First-principles data

- C4H4I2ZnN2 [Imma], at 6 gigapascals: optB88-vdW m_e* 0.88 mₑ
- Sn2VTi5O2 [Amm2], at 6 gigapascals: r2SCAN longest O–neighbour distance in the first coordination sphere 2.079 Å, ΔV/V -3.898 %
- Zn2CdBa [R3m]: HSE06 volume per atom 28.0 Å3/atom
- MoReTe4 [P-6m2], at 4 GPa: r2SCAN+rVV10 electronic density of states near the Fermi level (within about 0.2 eV) 0.564 states/eV per atom
- C4H6N4O3S2 [P-1], -1.5% biaxial strain in the (100) plane, other dimensions held: LDA computed bandgap 3.24 eV
- PdRuSc2 [Fm-3m]: PBEsol ΔE_f -0.77 eV per atom
- SnRaLiNaTe4 [I-4]: PET-MAD-S 1.6 (machine-learned potential) (remark: without LO-TO splitting) highest phonon wavenumber at q = 0 (without LO–TO splitting) 290 cm⁻¹
- GaZnNiRh [F-43m]: MACE-MPA-0 (machine-learned potential) volume per atom 13.2 Å3/atom
- C4H4N8O2 [P21/c], at 4.5 gigapascals: LDA computed bandgap 1.96 eV
- In3MgCo4 [P4/mmm]: PBEsol K_0 139 GPa
- ZrPtS4 [P2/m], +2% biaxial strain in the (100) plane, other dimensions held: PBE0@PBE computed bandgap 1.98 eV
- Mo2W6Nb3 [C2/m]: PET-OMat-S (machine-learned potential) minimum optical phonon frequency ω_min at the Γ point (imaginary modes negative) 59.73 cm⁻¹